amorphous Ga-Zn-O with Ga:Zn = 1:2, Zn atom (with a share of the trapped electrons; neighbours O at 1.94, 1.98 and 2.00 Å; nearest metal Zn at 2.50 Å; 1.76 Å from the defect) at an O vacancy with one H 3.9 Å away (charge -1; as H on metal; the missing O was bonded to 4 Zn; the metals nearest to the vacant site are Zn at 1.6 Å, Zn at 1.8 Å, Zn at 1.9 Å, Zn at 2.1 Å and Zn at 2.9 Å)
functional: HSE06 on r²SCAN geometries
remark: such values missed their lab check; a learned potential made the glass; it may ionize in a larger cell; metals trap two of the electrons, and in HSE06 such forms are almost never as stable as charge +1
quadrupole coupling C_Q of ⁶⁷Zn: 14.0 MHz
field-gradient asymmetry η: 0.49